Computed values

Compound	System	Functional	Remark	Activation barrier (from the adsorbed state) [eV]	Transition-state energy (relative to the separated reactants) [eV]	Reverse barrier (from the adsorbed products) [eV]	Overall barrier (largest rise from any state to a later one, desorption included) [eV]
hydroxylated α-cristobalite SiO2(101) with 4.9 single silanols per nm²	reaction O-Fe(iPr-amd)* + H2 → O-FeH* + HiPr-amd (co-reactant's ligand exchange; following O-H* + Fe(iPr-amd)2 → O-Fe(iPr-amd)* + HiPr-amd; the grafted Fe is bonded to one O and one OH of the surface; iPr-amd = N,N'-diisopropylacetamidinato), 1.63 nm² cell	rev-vdW-DF2//r2SCAN+rVV10	r2SCAN+rVV10 missed its lab check on barriers; a lower path may exist	0.64	0.57	0.79	1.57